First-principles data

## aqueous half-reaction [NiF3(H2O)3] + e⁻ ⇌ [NiF3(H2O)3]⁻
ωB97M-V/SMD//B3LYP-D4 with 12 explicit outer waters results
remark: the method's mean absolute error on like measurements is 0.19 V
standard redox potential (vs. SHE): 2.67 V

## aqueous half-reaction [PtCl3(OH)(H2O)2] + 2 e⁻ ⇌ [PtCl3(OH)]²⁻ + 2 H2O
ωB97M-V/SMD//B3LYP-D4 with no outer waters and a literature proton hydration energy results
remark: this method missed its lab check; the method's mean absolute error on like measurements is 0.49 V
standard redox potential (vs. SHE): 1.04 V